Calculated properties

vdW-DF3-opt2 predicts that CdHgAs$_4$ [F222] (remark: doubtful: it includes the strain energy of another functional's geometry) has a mixing enthalpy with respect to I4122 CdAs$_2$ and I4122 HgAs$_2$ of 6.282 meV/atom.